Calculated properties

vacancy-compensated Gd-doped Pca2₁ Hf0.75Zr0.25O2, Gd on 12.5% of cation sites and vacancies on 3.12% of O sites (unstressed, one Hf21Zr7Gd4O62 SQS, +P to −P along the lowest unconstrained path located, 32 f.u. switched) was studied in PBEsol (remark: not checked against measurements; its saddle is one of uniform reversal), where its transition-state energy for polarization switching, relative to the initial polar state equals 34.3 meV per formula unit.
Within HISS, the Mg_Si–Ti_Si complex in 4H-SiC (Si(k) and Si(k) sites, total magnetization 2 μ_B (q = 0) and 1 μ_B (q = -1)) (remark: the spin is unsure; such values missed their lab check) is found to have an E_em^vert (e⁻ capture, initial q = 0) of 2.36 eV, a vertical photoionisation energy for electron release from charge state -1 of 3.23 eV, a vertical photoluminescence energy for hole capture at charge -1 of 0.45 eV and a vertical photoionization energy for hole emission from charge state 0 of 1.32 eV.
A surface In atom (bonded to 5 O, and to N of the adsorbate; 1.6 Å below the adsorbate-free surface's top heavy atom) beside the adsorbed product of the step O-H* + ZrCp(NMe2)3 → O-Zr(C5H5)(NMe2)2* + HNMe2 on bixbyite-phase In2O3(111) after hydroxylation, with 3.4 OH/nm² in bridging positions (adsorbed at an areal density of 0.56/nm²) was studied in r2SCAN ΔSCF on r2SCAN+rVV10 geometries (remark: its lab check passed, but had no case like this; the product may have lower forms), where its In 3d5/2 binding energy shift relative to the substrate peak equals 0.21 eV, its In 3d5/2 initial-state shift vs. the substrate line equals 0.26 eV and its In 3d5/2 core-level shift from the substrate line (final-state part only) equals -0.05 eV.
Within rev-vdW-DF2, SiH3Cl adsorbed on Si-terminated PtSi(011) (axes b < a < c) precovered with 3.8 CH3 per nm² (1.58 nm² cell) (remark: this method missed its lab check on clean surfaces) is found to have an adsorption energy (negative values indicate binding) of -0.36 eV and an adsorption energy difference from the bare surface (positive if weaker) of -0.04 eV.
Migration of the Cl interstitial in hexagonal Ti5Si3 (space group P63/mcm, No. 193) (slowest diffusion direction, parallel to the (001) plane) was studied in PBEsol + harmonic transition-state theory on rescaled r2SCAN geometries and vibrations (remark: not checked against measurements; one saddle of the network is mostly a move of host atoms, with an assumed prefactor), where its log10 diffusivity (m²/s, T = 100 °C) equals -91.8, its log10 diffusivity (m²/s, T = 400 °C) equals -53.1, its log10 diffusivity (m²/s, T = 800 °C) equals -35.2, its effective activation energy of diffusivity, −k_B d(ln D)/d(1/T), at 400 °C equals 6.43 eV and its log10 D_0 (D_0 in m²/s, T = 400 °C) equals -5.0.
Si-H scission by F⁻ (aq., Si(SiH3)3-H cluster for Si) (1 further explicit water, etchant at 1 mol/L, associative path) was studied in DLPNO-CCSD(T)/CBS//B3LYP-D4 plus ωB97M-V/SMD solvation (remark: this method missed its lab check; with so few waters the separated reactants lie too high, so the etchant seems too reactive), where its ΔG_RC relative to isolated reactants (T = 25 °C) equals 23.1 kJ mol⁻¹, its activation free energy from the separated reactants to the first transition state (Si–F bond formation) at 25 °C equals 32.2 kJ mol⁻¹, its ΔG_IM relative to the sum of the isolated reactants (adduct intermediate, T = 25 °C) equals 20.2 kJ mol⁻¹, its free energy of the Si–H cleavage/H-transfer transition state TS2 at 25 °C relative to the reactants at infinite separation equals 78.8 kJ mol⁻¹ and its G_rel of the product complex (25 °C, reference: infinitely separated reactants) equals -32.1 kJ mol⁻¹.
Within r2SCAN, an O atom (bonded to 3 In; 2.49 Å from the defect) at an O vacancy (charge +2; the missing O was bonded to 4 In; nearest metals In at 2.3 Å, In at 2.5 Å, In at 2.7 Å, In at 2.8 Å and Zn at 3.1 Å) in amorphous oxide of In and Zn in the atomic ratio 1:1 (remark: such values missed their lab check; a learned potential made the glass; includes a lasting rearrangement of the glass) is found to have a ¹⁷O quadrupolar coupling constant C_Q of 6.08 MHz and an electric-field-gradient (EFG) asymmetry η of 0.44.
Within RPBE//r2SCAN+rVV10, the reaction 1/2 F2(g) → F(surface) on Cu(100) surface carrying 11.8 adsorbed fluorine atoms per nm², with no termination before adsorption (in-plane supercell area: 1.01 nm2) (remark: r2SCAN+rVV10 missed its lab check; a rebuilt layer, which a real surface needn't reach) is found to have a coverage-averaged reaction energy, 0 → this coverage of -2.39 eV and an average ΔE of reaction over the coverage range from 7.9 per nm² to the present coverage of -2.03 eV.
Sr_Al in cubic Ga7AlAs8 (space group F-43m, No. 216) (ordered alloy) was studied in r2SCAN with HSE06 band edges (remark: this method missed its lab check), where its highest thermodynamically stable charge state equals 0.00 e and its lower limit of the stable charge states equals -1 e.
Within r2SCAN, the monoclinic β polymorph of Ga2O3 (C2/m) with Ga-site Pb doping (site fraction 4.17%, dopant density 1.6×10²¹/cm³) (neutral dopants periodically arranged on C_s sites with 6-fold oxygen coordination, undoped lattice constants from r2SCAN, SOC omitted) (remark: not checked against measurements; another form is close in energy, and other methods may prefer it; its carriers are neither clearly free nor bound; the conduction band edge is ill-defined) is found to have an energy shift upon doping of the lowest majority-spin level of the split conduction band minimum of -1.057 eV, a lowest majority-spin CBM sublevel spectral weight of 49 %, a shift of the second-lowest majority-spin component of the split CBM relative to the undoped CBM of 0.647 eV and a majority-spin spectral weight of the second-lowest level of the split bottom of the conduction band of 49 %.
Interstitial H in MoSi2 (space group I4/mmm) (most stable site, H next to 2 Si and 2 Mo) was studied in r2SCAN, where its minimum H-Si distance equals 1.80 angstrom, its minimum H-Mo distance equals 1.84 angstrom and its distance between the H atom and the closest Si site of the perfect lattice equals 1.65 angstrom.
Within r2SCAN molecular dynamics, the recoil ejection of Zn from the surface of wz-ZnO(10-10) surface, modified from bare by replacing O with 2 Cl (1.5 nm⁻²) (kick along the outward normal to the Zn atom, which has 2 Zn-O and 2 Zn-Cl bonds to the surface and lies 2.85 Å below the highest atom, 1.34 nm² cell at 0 K, one trajectory after a recoil of 13.85 eV, the departing fragment being the kicked atoms with any ligands that hung on them, less any that have broken away) is found to have a greatest force pulling the departing fragment back of 4.00 eV/Å and a vertical rise of the escaping fragment at the force maximum of 0.71 angstrom.